DFT results

Formula; Symmetry; Functional; Remark; Top optical phonon [cm-1]
monoclinic SnV2Te4; C2/m; PET-OMat-S (machine-learned potential); without LO-TO splitting; 281